{"compound": "amorphous SiO2 with 4.1 OH groups/nm²", "system": "C atom (in a molecule with no bond to the surface; bonded to 3 H and N; one of 10 alike) of intact adsorbed Ta(NMe2)5, adsorbed at an areal density of 0.69/nm²", "method": "r2SCAN ΔSCF on r2SCAN+rVV10 geometries", "remark": "not checked against measurements; one small patch, and a learned potential made the glass; the surface is metastable, as it has a lower form; at best metastable, as a reacted form is lower", "core-level C 1s binding-energy shift relative to C bonded to 3 H and N in gaseous Ta(NMe2)5 [eV]": -0.12, "initial-state part of the C 1s shift (relative to C bonded to 3 H and N in gaseous Ta(NMe2)5) [eV]": 0.46}
{"compound": "surface reaction CHNH2* → NH2* + CH* over Al-terminated D0_23-ZrAl3(110)", "method": "r2SCAN+rVV10//rev-vdW-DF2", "remark": "the same calculation in rev-vdW-DF2 missed its lab check", "activation barrier relative to the adsorbed reactant [eV]": 0.78}
{"compound": "monoclinic HfO2", "space_group": "P21/c", "system": "F on O's site next to Lu on Hf's site, charge +1, spin 1/2, on the O site with 3 Hf at a mean 2.08 Å, about C1 symmetry", "method": "PBEsol on HSE06 geometries", "N↑ − N↓ summed over all F atoms [electrons]": 0.00, "N↑ − N↓ summed over all Hf atoms [electrons]": -0.04, "N↑ − N↓ summed over all Lu atoms [electrons]": 0.01, "N↑ − N↓ summed over all O atoms [electrons]": 1.03}
{"compound": "wurtzite ZnO with Cd on 8.33% of the cation sites", "system": "(0001) film at +2% biaxial strain, one quasi-random Zn44Cd4O48 cell, uniform polarization reversal through the layered hexagonal structure", "method": "r2SCAN+rVV10", "remark": "not checked against measurements", "ferroelectric switching barrier [meV per formula unit]": 146.6, "total energy change on polarization reversal with the dopant configuration frozen [meV per formula unit]": 0.0, "Ps = ΔP/2 along the c axis [μC/cm2]": 74.2}
{"compound": "MgO", "space_group": "Fm-3m", "system": "Cu on Mg's site, neutral, 1 unpaired electron, 1e20 defects/cm³", "method": "r2SCAN + T-matrix and Boltzmann transport", "remark": "this method missed its lab check; leaves out scattering by the defect's spin or reorientation", "lattice contribution to the thermal conductivity at 200 K [W/(m·K)]": 61.9, "lattice contribution to the thermal conductivity at 400 K [W/(m·K)]": 32.5, "lattice contribution to the thermal conductivity at 600 K [W/(m·K)]": 21.3}
{"compound": "Ni3Al (trinickel aluminide)", "space_group": "Pm-3m, no. 221", "system": "one N atom captured by the Ni monovacancy, N in 5-fold Ni coordination", "method": "r2SCAN+rVV10 on rescaled r2SCAN geometries", "remark": "not checked against measurements; run without spin, though r2SCAN would give the crystal moments", "interstitial N–vacancy binding energy without zero-point correction (positive = attractive) [eV]": 0.46, "Eb(N–vacancy) for interstitial N (positive = bound, incl. r²SCAN ZPE) [eV]": 0.46}
{"compound": "CuAu-type As2GaIn", "system": "palladium substitutional on gallium (PdGa), spin magnetic moments of 0 and 1 μB in charge states +1 and 0, respectively", "method": "DFT-r2SCAN", "mass-weighted displacement ΔQ between charge states +1 and 0 [amu^½ Å]": 1.12, "largest atomic displacement between the +1 and 0 charge states [angstrom]": 0.04}
{"compound": "GaAlAs2:Be (P-4m2, 12.5% of Ga sites, [Be] = 1.4×10²¹ cm⁻³)", "system": "ordered alloy, neutral dopants in a periodic supercell, undoped r2SCAN lattice parameters, without SOC", "method": "LAK on r2SCAN geometries", "remark": "not checked against measurements", "number of free holes per dopant atom": 1}
{"compound": "aqueous [GeOF(OH)]²⁻", "system": "trigonal pyramidal, singlet", "method": "ωB97M-V/SMD//B3LYP-D4 with no outer waters", "q_IAO(Ge) [e]": 0.65, "IAO partial charge on coordinated F [e]": -0.73, "q_IAO(O_oxo) [e]": -1.30, "IAO partial charge of the OH ligand [e]": -0.63, "maximum hydrogen IAO charge [e]": 0.363}
{"compound": "platinum at the Σ13 (510)[001] symmetric tilt boundary of body-centered cubic Mo", "system": "areal solute density 1/0.76 nm⁻²", "method": "DFT-PBEsol", "remark": "the same calculation in r2SCAN missed its lab check", "solute binding energy at the most stable site relative to a substitutional site in bulk Mo, negative if bound [eV]": -0.99}
{"compound": "gas-phase dissociative electron attachment e⁻ + PdF(hfac) → Pd(hfac) + F⁻", "system": "hfac: hexafluoroacetylacetonato", "method": "B2GP-PLYP-D3(BJ)//ωB97X-D3(BJ)", "remark": "not checked against measurements", "thermochemical onset at 0 K [eV]": -0.28}
{"compound": "clean Ru(0001)", "system": "band of the Si-H stretch of SiH bonded to three Ru (one mode per cell) at the reacting site after the step SiH3(NiPr2) → SiH3* + NiPr2*, lateral cell size 1.0 nm²", "method": "rev-vdW-DF2", "remark": "the product may have lower forms", "mean bond distance of the stretching bonds [angstrom]": 1.499}
{"compound": "amorphous indium gallium zinc oxide with an atomic ratio of In:Ga:Zn = 3:1:2", "system": "O atom (bonded to 3 In and 1 Ga; 3.32 Å from the defect) at interstitial H (charge +1; as a hydroxyl; nearest metals Zn at 2.5 Å, In at 2.5 Å, In at 2.8 Å, In at 2.9 Å and Ga at 2.9 Å)", "method": "HSE06 on r2SCAN geometries", "remark": "such values missed their lab check; a learned potential made the glass", "¹⁷O quadrupolar coupling constant C_Q [MHz]": 3.44}
{"compound": "MoSi2 (molybdenum disilicide)", "space_group": "I4/mmm, no. 139", "system": "self-supporting film (orientation (110), thickness 2.94 nm), 13 layers of atoms, upper face decorated with ordered hydrogen adatoms (5.6 nm⁻²), J ∥ [1-1-1], T = 300 K", "method": "PBEsol on rescaled r2SCAN geometries", "remark": "not checked against measurements", "ballistic conductance per unit width G/W [G₀/nm]": 8.43, "conductance per unit cross-section in the ballistic limit [×10¹⁵ S/m²]": 0.222, "ballistic G/A as a fraction of the bulk value": 1.43, "bulk-normalized conductivity (CRTA, same τ as bulk)": 0.990, "fraction of the adsorbate-free film's ballistic conductance along the same lattice direction": 0.932}
{"compound": "reaction Ti(CH3)2Cp2* → Ti(CH3)2(Cp)* + (Cp)* on Si-terminated C54-TiSi2(111) precovered with 7.7 CH3 per nm²", "system": "simulation cell of 1.82 nm² in the surface plane", "method": "RPBE//rev-vdW-DF2", "remark": "the surface itself rearranges; only an estimate, as no saddle converged; it binds differently on the clean surface", "coverage-induced shift of the transition-state energy from its clean-surface value, both relative to the gas phase [eV]": 1.61}
{"compound": "initially bare rutile TiO2(110), after replacing 1.7 O per nm² by S", "system": "lateral cell area of 1.15 nm²", "method": "r2SCAN+rVV10", "remark": "sensitive to the slab's thickness", "average Bader charge, before surface modification, on surface Ti atoms that receive 1 added S [e]": 2.33, "q_Ti from Bader analysis, averaged over surface Ti with 1 bonded added S, after modification [e]": 2.26, "mean d(Ti–O) of intact back bonds, pre-modification, surface Ti receiving 1 added S [angstrom]": 1.978, "average backbond length to O after the modification for surface Ti bound to 1 of the added S (intact backbonds only) [angstrom]": 1.944}